formula; case; method; remark; ²⁷Al nuclear quadrupole coupling constant (NQCC) [MHz]
2H-AlN; Zr-H pair (Zr_Al–Hᵢ), charge -1, spin 1/2, about Cs symmetry, nucleus: Al with 4 N at 1.81 to 1.90 Å, 3.23 Å from the atom with the most spin, mean of 2 alike; r2SCAN on HSE06 geometries; the sign means little, as η is near 1; 3.70